DFT results

Q: What does GGA-PBEsol give for TaCo2 [Fd-3m] ((111) in-plane biaxial strain of -1%)?
A: The net magnetic moment is 0.2 μB/atom.